Al6 As1 P5 (No. 156) by vdW-DF-C09 → ΔE_f -0.57 eV atom⁻¹